crystal & system & functional & remark & result \\
\hline
SiHSiH on Ru(10$\bar{1}$5) & - & rev-vdW-DF2 & an adsorbate has partly split & net charge of the adsorbed species by Bader analysis 0.59 e; work function shift on adsorption at 1 adsorbate per 1.35 nm² 0.05 eV; harmonic ν$_{max}$ of the adsorbate 2069 cm^-1 \\
CH$_3$CH$_2$C on Mo(110) & - & rev-vdW-DF2 & - & net charge of the adsorbed species by Bader analysis -0.88 e; work function shift on adsorption at 1 adsorbate per 1.12 nm² -0.28 eV; harmonic ν$_{max}$ of the adsorbate 3008 cm^-1 \\
SiMe3(NHSiMe3) adsorbed on amorphous SiO2 with 4.1 F per nm² & coverage 0.69 per nm², intact & r²SCAN+rVV10 & one small patch, and a learned potential made the glass; the surface is metastable, as it has a lower form & net charge of the adsorbed species by Bader partitioning 0.05 e; vacuum-level change caused by the adsorbate -0.13 eV \\
SiF on Rh(211) & - & rev-vdW-DF2 & - & net charge of the adsorbed species by Bader analysis 0.59 e; work function shift on adsorption at 1 adsorbate per 1.07 nm² 0.25 eV; harmonic ν$_{max}$ of the adsorbate 832 cm^-1 \\